Computed values

When the step CH<sub>3</sub>CH(CH<sub>3</sub>)OH* → CH<sub>3</sub>CH(CH<sub>3</sub>)O* + H* on DMPD-precovered Ru(0001) (1.3 DMPD/nm²) (1.59 nm² cell, dmpd: 2,4-dimethylpentadienyl) is calculated with r2SCAN+rVV10//rev-vdW-DF2 (remark: the same calculation in rev-vdW-DF2 missed its lab check on clean surfaces' barriers), the forward activation barrier from the adsorbed reactant is 0.60 eV.